Task: estimate the DFT-r2SCAN result for NaCa3GeSe3 in P-42m.
Answer: energy of formation -1.74 eV/atom

Task: estimate the DFT-PBEsol result for Y<sub>4</sub>Hf<sub>5</sub>N<sub>10</sub> in R-3m, rhombohedral.
Answer: energy of formation -1.78 eV/atom

Q: What does DFT-HSE06 give for Sr<sub>3</sub>Pu<sub>2</sub>O<sub>7</sub> in Cmc2<sub>1</sub>, orthorhombic?
A: The calculated least direct gap is 2.83 eV and the calculated band gap with spin-orbit coupling is 2.70 eV.

Q: What does a learned potential, on slabs that it relaxed and DFT didn't give for Lu<sub>3</sub>Al<sub>5</sub>O<sub>12</sub> garnet?
A: The mean surface energy of the equilibrium shape, from slabs that a learned potential relaxed and DFT didn't is 2.16 J/m², the share of the equilibrium shape on its main form of face, from slabs that a learned potential relaxed and DFT didn't is 62 %, the flatness of the equilibrium shape, from slabs that a learned potential relaxed and DFT didn't is 1, the elongation of the equilibrium shape, from slabs that a learned potential relaxed and DFT didn't is 1 and the sphericity of the equilibrium shape, from slabs that a learned potential relaxed and DFT didn't is 0.96.

Task: estimate the DFT-r2SCAN result for Ta5Cr2C5 in I4/mmm.
Answer: bulk modulus 223 GPa

Task: estimate the DFT-r2SCAN result for HfTaMn2Co4Sb4 in I-4.
Answer: shear modulus 75 GPa and Young's modulus 190 GPa

Q: What does DFT-r2SCAN give for a (2 0 1) slab of nickel digermanide (NiGe<sub>2</sub>) in P4/mbm, tetragonal (no spin)?
A: The work function is 4.66 eV.

Q: What does DFT-r2SCAN give for Nb<sub>2</sub>TlC in R-3m, rhombohedral?
A: The density is 10.03 g/cm³, the energy above competing phases is 91 meV/atom, the cohesive energy is 5.99 eV/atom and the states at Fermi level is 0.44 per eV per atom.

Q: What does DFT-r2SCAN give for a (1 1 2) slab of TiCuAuIn in I-4m2, tetragonal (remark: on (112), with the saddle 0.08 eV below the gas)?
A: The barrier to splitting gaseous H2 in r2SCAN is 0 eV.

Q: What does DFT-HSE06 give for a neutral O vacancy in AgBe2AlO4 in P-3m1 (O-rich)?
A: The defect formation energy is 4.73 eV.

Task: estimate the DFT-HSE06 result for SrCaAl<sub>4</sub>Te<sub>8</sub> in P422, tetragonal.
Answer: calculated band gap 2.07 eV

Q: What does DFT-r2SCAN give for CsSc<sub>6</sub>Se<sub>8</sub> in P2/m, monoclinic?
A: The energy of formation is -1.89 eV/atom.

Task: estimate the r2SCAN+rVV10 result for LiPaO<sub>3</sub> in I4<sub>1</sub>/amd, tetragonal.
Answer: density 8.45 g/cm³, energy above competing phases -34 meV/atom and cohesive energy 6.85 eV/atom

Q: What does DFT-r2SCAN give for Fe<sub>4</sub>Pd<sub>5</sub>B in Cm, monoclinic?
A: The net moment is 1.29 μB/atom.

Task: estimate the RPBE result for a (0 0 1) slab of MgTiON in P4/nmm, tetragonal (slab: large).
Answer: adsorption energy of H by RPBE 0.43 eV

Q: What does DFT-r2SCAN give for LiMnPd2 in Fm-3m?
A: The energy of formation is -0.48 eV/atom.

Task: estimate the DFT-HSE06 result for Cu2ZnSiTe4 in Pmn21.
Answer: net moment 0.00 μB/atom

Q: What does vdW-DF-cx give for strontium fluoride iodide (SrIF) in R-3m, rhombohedral?
A: The calculated least direct gap is 3.16 eV.

Q: What does r2SCAN+U give for Ca<sub>4</sub>Ni<sub>4</sub>MnO<sub>3</sub>(PO<sub>4</sub>)(P<sub>2</sub>O<sub>7</sub>)<sub>3</sub> in P1, triclinic?
A: The energy of formation is -2.49 eV/atom.

In experiments on FeMoO4 (β (MnMoO4 type, monoclinic), C2/m), the density is 4.368 g/cm³ (X-ray density).
Task: estimate the r2SCAN+U result for FeMoO4 in P-1.
Answer: density 5.33 g/cm³ and energy above competing phases 6 meV/atom

Q: What does DFT-r2SCAN give for VGaGe in Fdd2, orthorhombic?
A: The net moment is 0.00 μB/atom.

Q: What does DFT-PBEsol give for Zn<sub>3</sub>Ge<sub>5</sub>Re<sub>4</sub>O<sub>6</sub>N<sub>10</sub> in R3m, rhombohedral?
A: The energy of formation is -0.72 eV/atom.

Q: What does DFT-r2SCAN give for Hf<sub>12</sub>Ga<sub>4</sub>Sn<sub>5</sub>B<sub>12</sub> in P321, trigonal?
A: The shear modulus is 110 GPa and the Young's modulus is 266 GPa.

Task: estimate the DFT-r2SCAN result for the (11-20) surface of rhombohedral BiAlO3 in R3c (remark: perhaps lowered by a distortion).
Answer: surface energy 0.98 J/m2